compound; symmetry; system; method; remark; result
CaLaCo₄As₄; P4/mmm; -; r2SCAN; -; "density of states within about 0.2 eV of the Fermi energy 0.490 states/eV per atom; spin polarisation in the vicinity of the Fermi level -1.62 %; Hill shear modulus 52.69 GPa; Young's modulus (Voigt–Reuss–Hill average) 133.7 GPa; C11 207.4 GPa; C12 37.00 GPa"
CoNi₃Se₄; P4̄3m; under biaxial strain of -1% in the (110) plane; PBEsol; -; "density of states within about 0.2 eV of the Fermi energy 0.771 states/eV per atom; spin polarisation in the vicinity of the Fermi level 30.15 %; maximum atom-resolved spin moment 0.985 μB; atomic orbital magnetic moment (most magnetic element) 0.037 μB; elastic strain energy 0.905 meV/atom; average in-plane stress (tensile positive) -0.759 GPa"
GaIn₃N₂Sb₂; Pm; [001] axis strained uniaxially by +2.4%; HSE06; doubtful: the average over energy may be far from the value at the Fermi level itself, and can even change the other way; density of states within about 0.2 eV of the Fermi energy 0.247 states/eV per atom
TiMnRh₂; P4/mmm; -; SCAN; not the ground state; "density of states within about 0.2 eV of the Fermi energy 0.482 states/eV per atom; Fermi-surface average of vF 4.148 10⁵ m/s; spin polarisation in the vicinity of the Fermi level 10.86 %; maximum atom-resolved spin moment 3.793 μB"
Sc₂Co₂Zn; Immm; -; AM05; -; density of states within about 0.2 eV of the Fermi energy 0.731 states/eV per atom
C54 titanium digermanide; -; under biaxial strain of +1% in the (010) plane; LDA; -; density of states within about 0.2 eV of the Fermi energy 0.380 states/eV per atom
AuNi2InSn4; P-3m1; +0.5% biaxial strain in the (11-20) plane; optB88-vdW; -; density of states within about 0.2 eV of the Fermi energy 0.428 states/eV per atom
Sc₃Mn₂IrSnGe₂; Amm2; ε = +4.5% along [010], all other strain components zero; r2SCAN; -; "density of states within about 0.2 eV of the Fermi energy 0.401 states/eV per atom; spin polarisation in the vicinity of the Fermi level 0.80 %; maximum atom-resolved spin moment 3.678 μB"
FeCo₂Sn; P4/mmm; under biaxial strain of -1.6% in the (001) plane; PBEsol; -; "density of states within about 0.2 eV of the Fermi energy 0.974 states/eV per atom; Fermi-surface average of vF 2.336 10⁵ m/s; spin polarisation in the vicinity of the Fermi level -60.78 %; maximum atom-resolved spin moment 2.724 μB; elastic strain energy 1.258 meV/atom; average in-plane stress (tensile positive) -0.976 GPa"
ReSnS₂Se₂; P3̄m1; -; mBEEF; -; "density of states within about 0.2 eV of the Fermi energy 0.524 states/eV per atom; spin polarisation in the vicinity of the Fermi level 38.34 %; maximum atom-resolved spin moment 1.587 μB"
FePdPtAu₅; Pmm2; -; optB88-vdW; not the ground state; "density of states within about 0.2 eV of the Fermi energy 0.817 states/eV per atom; spin polarisation in the vicinity of the Fermi level -56.29 %; maximum atom-resolved spin moment 3.037 μB"
Lu3TlC; Pm-3m; -; WC; -; density of states within about 0.2 eV of the Fermi energy 0.119 states/eV per atom
Ru₃CoAgAl₄; Fmm2; biaxially strained by +3.6% in the (001) plane, cell otherwise fixed; HSE06; doubtful: the average over energy may be far from the value at the Fermi level itself, and can even change the other way; density of states within about 0.2 eV of the Fermi energy 0.293 states/eV per atom
Ti₅SnGa₂O₂; Amm2; -; PBEsol; -; density of states within about 0.2 eV of the Fermi energy 0.540 states/eV per atom
Ga₂Al₂NSb₃; P3m1; -; r2SCAN; -; density of states within about 0.2 eV of the Fermi energy 0.098 states/eV per atom
L12 Au₃Cu; -; -; HSE06; doubtful; density of states within about 0.2 eV of the Fermi energy 0.273 states/eV per atom
BaMg₂LaCo; P4/mmm; -; PBEsol+SOC; -; density of states within about 0.2 eV of the Fermi energy 0.761 states/eV per atom
AlB₂ (aluminum diboride); P6/mmm; [11̄00] axis strained uniaxially by +1%; PBEsol; -; "density of states within about 0.2 eV of the Fermi energy 0.124 states/eV per atom; elastic strain energy 1.529 meV/atom; σ (uniaxial, tension positive) 5.534 GPa"
HfTi4N5; I4/mmm; +0.75% uniaxial strain along [110]; r2SCAN; -; "density of states within about 0.2 eV of the Fermi energy 0.416 states/eV per atom; elastic strain energy 0.972 meV/atom; σ (uniaxial, tension positive) 3.894 GPa"
Cu₃AsSe₄; P4̄3m; -; LDA; -; density of states within about 0.2 eV of the Fermi energy 0.383 states/eV per atom
Fe₃NiN₄; P4̄3m; -; HSE06; -; density of states within about 0.2 eV of the Fermi energy 0.300 states/eV per atom
RuB (ruthenium monoboride); Immm; -; r2SCAN; -; "density of states within about 0.2 eV of the Fermi energy 0.293 states/eV per atom; Fermi-surface average of vF 6.523 10⁵ m/s; Hill shear modulus 157.8 GPa; Young's modulus (Voigt–Reuss–Hill average) 403.9 GPa; polycrystalline Poisson's ratio ν (Hill average) 0.280; longitudinal acoustic velocity (polycrystalline average) 7.546 km/s"
Mo₂GaC; R3m; -; BLYP; -; "density of states within about 0.2 eV of the Fermi energy 0.527 states/eV per atom; Fermi-surface average of vF 4.446 10⁵ m/s"
CaCu₂Ga; R3̄m; -; PBEsol; -; "density of states within about 0.2 eV of the Fermi energy 0.429 states/eV per atom; Fermi-surface average of vF 7.201 10⁵ m/s; Hill shear modulus 33.57 GPa; Young's modulus (Voigt–Reuss–Hill average) 85.44 GPa; C11 168.3 GPa; C12 58.31 GPa"